{"formula": "Mg2NiPdO6", "sg": "R3, #146", "xc": "DFT-PBEsol", "volume [Å³ per atom]": 9.9}
{"formula": "K2In2AsP", "sg": "P-1, #2", "xc": "DFT-r2SCAN", "volume [Å³ per atom]": 30.2}
{"formula": "In2Ga3BAs6", "sg": "Pm, #6", "xc": "DFT (LDA)", "volume [Å³ per atom]": 22.2}
{"formula": "Sc2SbSe", "sg": "C2/m, #12", "xc": "DFT-PBEsol", "volume [Å³ per atom]": 21.9}
{"formula": "Al2BP2As", "sg": "P3m1", "xc": "DFT-r2SCAN", "volume [Å³ per atom]": 18.4}
{"formula": "Nb8RuIr3Co12", "sg": "R-3m, #166", "xc": "DFT-PBEsol", "volume [Å³ per atom]": 13.1}
{"formula": "Pb4SnS4Se", "sg": "I4mm, #107", "xc": "DFT-PBEsol", "volume [Å³ per atom]": 25.7}
{"formula": "RbKMn2Cl6", "sg": "Cmmm, #65", "xc": "PET-OMat-S (machine-learned potential)", "volume [Å³ per atom]": 25.9}